crystal  functional  remark  result
melt-quenched amorphous Si0.53B0.47OxNy (N/(N+O) = 0.1)  r2SCAN+rVV10  a learned potential made the glass  ρ 2.151 g/cm3; elastic modulus 55.0 GPa; cation coordination number (mean) 3.51; mean nearest-neighbour bond distance 1.534 Å; formation energy per atom -2.57 eV/atom
amorphous Sb35Ge10Se33Te22  r2SCAN with HSE06's shift  a learned potential made the glass  refractive index at 1550 nm 3.900
amorphous Si91Al9 oxynitride with 90% N  r2SCAN with HSE06's shift  a learned potential made the glass  theoretical Tauc gap energy E_T 4.67 eV; refractive index at 633 nm 2.010
melt-quenched amorphous Si0.54B0.25Ca0.21OxNy (N/(N+O) = 0.11)  r2SCAN with HSE06's shift  a learned potential made the glass  theoretical Tauc gap energy E_T 5.94 eV; refractive index at 633 nm 1.583
melt-quenched amorphous Ti0.9Bi0.1O1.95  r2SCAN with HSE06's shift  a learned potential made the glass  theoretical Tauc gap energy E_T 3.82 eV; refractive index at 633 nm 2.443
melt-quenched amorphous Zn0.58Ga0.22W0.2O1.51  r2SCAN with HSE06's shift  a learned potential made the glass  refractive index at 633 nm 1.963
melt-quenched amorphous Ti0.87Pb0.13O1.87  r2SCAN+rVV10  a learned potential made the glass  ρ 4.687 g/cm3; elastic modulus 102 GPa; cation coordination number (mean) 5.72; mean nearest-neighbour bond distance 2.042 Å; formation energy per atom -3.13 eV/atom
melt-quenched amorphous B0.7Si0.3OxNy (N/(N+O) = 0.4)  r²SCAN  a learned potential made the glass  static k value 4.50